{"compound": "ScAgSn", "space_group": "P-62m", "system": "electrons", "method": "r²SCAN + SOC", "remark": "The undoped crystal's own electrons and holes change the coefficient by 10 μV/K or more up to 10²¹ per cm³ at 300 K, up to 10²¹ at 600 K and up to 10²¹ at 900 K, and the second set's often at heavier doping and lower temperature too. Those values, of which some even have their sign reversed, hang on the overlap, and on giving electrons and holes the same relaxation time. r2SCAN can close a real gap. HSE06 gives these bands no gap", "highest power factor over relaxation time (300 K) [×10¹⁰ W/(m K² s)]": 0.50, "highest power factor over relaxation time (600 K) [×10¹⁰ W/(m K² s)]": 0.91, "highest power factor over relaxation time (900 K) [×10¹⁰ W/(m K² s)]": 0.66}
{"compound": "C6H6AgBF4N4", "space_group": "Pc", "system": "holes", "method": "r²SCAN + SOC", "highest power factor over relaxation time (300 K) [×10¹⁰ W/(m K² s)]": 6.7, "highest power factor over relaxation time (600 K) [×10¹⁰ W/(m K² s)]": 11, "highest power factor over relaxation time (900 K) [×10¹⁰ W/(m K² s)]": 13}
{"compound": "Ca2Hf3O8", "space_group": "C2/m", "system": "free carriers (electrons)", "method": "r²SCAN + SOC", "highest power factor over relaxation time (with a coefficient of at least 100 microvolt per K, 300 K) [×10¹⁰ W/(m K² s)]": 5.1, "highest power factor over relaxation time (with a coefficient of at least 100 microvolt per K, 600 K) [×10¹⁰ W/(m K² s)]": 20}
{"compound": "AgBS2", "space_group": "I-42d", "system": "holes", "method": "HSE06 + SOC", "highest power factor over relaxation time (300 K) [×10¹⁰ W/(m K² s)]": 29, "highest power factor over relaxation time (600 K) [×10¹⁰ W/(m K² s)]": 72, "highest power factor over relaxation time (900 K) [×10¹⁰ W/(m K² s)]": 100}
{"compound": "NaBaSbS3", "space_group": "P21/c", "system": "holes", "method": "HSE06 + SOC", "highest power factor over relaxation time (300 K) [×10¹⁰ W/(m K² s)]": 4.7, "highest power factor over relaxation time (600 K) [×10¹⁰ W/(m K² s)]": 10, "highest power factor over relaxation time (900 K) [×10¹⁰ W/(m K² s)]": 13}
{"compound": "Ga(SO4)F", "space_group": "C2/c", "system": "holes", "method": "HSE06 + SOC", "highest power factor over relaxation time (300 K) [×10¹⁰ W/(m K² s)]": 7.4, "highest power factor over relaxation time (600 K) [×10¹⁰ W/(m K² s)]": 16, "highest power factor over relaxation time (900 K) [×10¹⁰ W/(m K² s)]": 21}
{"compound": "Sb2Se2S", "space_group": "R3m", "system": "free carriers (electrons)", "method": "HSE06 + SOC", "highest power factor over relaxation time (300 K) [×10¹⁰ W/(m K² s)]": 4.4, "highest power factor over relaxation time (600 K) [×10¹⁰ W/(m K² s)]": 22, "highest power factor over relaxation time (900 K) [×10¹⁰ W/(m K² s)]": 49}
{"compound": "Ca5Si2N6", "space_group": "C2/c", "system": "holes", "method": "HSE06 + SOC", "highest power factor over relaxation time (300 K) [×10¹⁰ W/(m K² s)]": 7.1, "highest power factor over relaxation time (600 K) [×10¹⁰ W/(m K² s)]": 16, "highest power factor over relaxation time (900 K) [×10¹⁰ W/(m K² s)]": 21}
{"compound": "Na5CuO2S", "space_group": "P4/mmm", "system": "free carriers (electrons)", "method": "r²SCAN + SOC", "highest power factor over relaxation time (with a coefficient of at least 100 microvolt per K, 300 K) [×10¹⁰ W/(m K² s)]": 3.2, "highest power factor over relaxation time (with a coefficient of at least 100 microvolt per K, 600 K) [×10¹⁰ W/(m K² s)]": 16}
{"compound": "Sr4N2S", "space_group": "Cmcm", "system": "holes", "method": "r²SCAN + SOC", "remark": "The undoped crystal's own electrons and holes change the coefficient by 10 μV/K or more up to 10¹⁹ per cm³ at 900 K, and the second set's often at heavier doping and lower temperature too. Those values, of which some even have their sign reversed, hang on the gap, and on giving electrons and holes the same relaxation time. r2SCAN usually makes a gap too narrow. HSE06 gives these bands a gap of 1.32 eV", "highest power factor over relaxation time (300 K) [×10¹⁰ W/(m K² s)]": 6.1, "highest power factor over relaxation time (600 K) [×10¹⁰ W/(m K² s)]": 14, "highest power factor over relaxation time (900 K) [×10¹⁰ W/(m K² s)]": 18}
{"compound": "BiGaSe3", "space_group": "Ama2", "system": "holes", "method": "HSE06 + SOC", "highest power factor over relaxation time (300 K) [×10¹⁰ W/(m K² s)]": 14, "highest power factor over relaxation time (600 K) [×10¹⁰ W/(m K² s)]": 25, "highest power factor over relaxation time (900 K) [×10¹⁰ W/(m K² s)]": 33}
{"compound": "SrB2C2", "space_group": "I4/mcm", "system": "free carriers (electrons)", "method": "r²SCAN + SOC", "remark": "The undoped crystal's own electrons and holes change the coefficient by 10 μV/K or more up to 10¹⁸ per cm³ at 600 K and up to 10¹⁹ at 900 K, and the second set's often at heavier doping and lower temperature too. Those values, of which some even have their sign reversed, hang on the gap, and on giving electrons and holes the same relaxation time. r2SCAN usually makes a gap too narrow. HSE06 gives these bands a gap of 0.85 eV", "highest power factor over relaxation time (with a coefficient of at least 100 microvolt per K, 600 K) [×10¹⁰ W/(m K² s)]": 23}
{"compound": "ordered Ga1.75Al0.25O3", "space_group": "P-1", "system": "free carriers (electrons)", "method": "r²SCAN + SOC", "highest power factor over relaxation time (300 K) [×10¹⁰ W/(m K² s)]": 2.2, "highest power factor over relaxation time (600 K) [×10¹⁰ W/(m K² s)]": 6.1, "highest power factor over relaxation time (900 K) [×10¹⁰ W/(m K² s)]": 11}
{"compound": "tricalcium silicate", "space_group": "P63mc", "system": "holes", "method": "HSE06 + SOC", "highest power factor over relaxation time (300 K) [×10¹⁰ W/(m K² s)]": 21, "highest power factor over relaxation time (600 K) [×10¹⁰ W/(m K² s)]": 29, "highest power factor over relaxation time (900 K) [×10¹⁰ W/(m K² s)]": 34}
{"compound": "MgZnSeS", "space_group": "R3m", "system": "electrons", "method": "HSE06 + SOC", "highest power factor over relaxation time (300 K) [×10¹⁰ W/(m K² s)]": 1.7, "highest power factor over relaxation time (600 K) [×10¹⁰ W/(m K² s)]": 4.8, "highest power factor over relaxation time (900 K) [×10¹⁰ W/(m K² s)]": 8.6}
{"compound": "Sr3Ga3TaSi2O14", "space_group": "P321", "system": "holes", "method": "HSE06 + SOC", "highest power factor over relaxation time (300 K) [×10¹⁰ W/(m K² s)]": 12, "highest power factor over relaxation time (600 K) [×10¹⁰ W/(m K² s)]": 11, "highest power factor over relaxation time (900 K) [×10¹⁰ W/(m K² s)]": 11}